PBEsol on r2SCAN geometries gives an excess W atom in non-crystalline GeSe (+1 charge state, Fermi level at the middle of the gap, averaged over supercells using the most stable site in each) (remark: not checked against measurements; a learned potential made the glass) a solution energy with respect to elemental bulk W of 0.95 eV and a solution energy with a gas-phase W atom as reference of -8.19 eV.

LAK on r2SCAN geometries gives an O atom (bonded to 4 In; 3.69 Å from the defect) at an O vacancy holding two H (charge 0; as two H on metals; the missing O was bonded to 1 In and 2 Zn; nearest metals Zn at 2.0 Å, In at 2.1 Å, Zn at 2.3 Å, In at 3.4 Å and In at 3.4 Å) in a-InZnO (In:Zn = 2:1) (remark: such values missed their lab check; a learned potential made the glass) a nuclear quadrupole coupling constant C_Q of ¹⁷O of 2.44 MHz.